Within r²SCAN+rVV10, wurtzite GaN with Ca on 8.33% of the cation sites and Zr on 8.33% of the cation sites (stress-free, one quasi-random Ga40Ca4Zr4N48 cell, single domain) (remark: not checked against measurements) is found to have an elastic stiffness C$_{11}$ of 296 GPa, an elastic stiffness C$_{12}$ of 134 GPa, an elastic stiffness C$_{13}$ of 110 GPa, an elastic stiffness C$_{33}$ of 296 GPa and an elastic stiffness C$_{44}$ of 78 GPa.
Within RPBE, Ti$_{5}$Si$_{3}$ (P6$_{3}$/mcm, #193) (remark: not checked against measurements) is found to have an A$_{FS}$ (sum of spin-up and spin-down) of 13.6 Å⁻², an average carrier speed at the Fermi level of 2.64 ×10⁵ m/s and an electronic density of states at the Fermi energy, N(E$_{F}$) of 0.536 states/(eV atom).
1:1 complex formation in water (NbF$_{4}$(OH)(H$_{2}$O) + HF ⇄ NbF$_{5}$(H$_{2}$O)$_{2}$) was studied in LC-ωPBE-D3(BJ)/SMD//B3LYP-D4 with no outer waters (remark: not checked against measurements, and ωB97M-V/SMD's mean absolute error on binding constants is 8.1 log units), where its log K$_{eq}$ at 25 °C equals 0.9.
Within RPBE-D3//r²SCAN+rVV10, SiF$_{3}$ adsorbed on the α-cristobalite SiO$_{2}$ (101) surface (4.9 single silanols nm⁻²) (coverage 0.61 per nm², intact) (remark: the same calculation in r2SCAN+rVV10 missed its lab check; at best metastable, as a reacted form is lower in r2SCAN+rVV10) is found to have an electronic adsorption energy ΔE$_{ads}$, exothermic negative of -0.24 eV.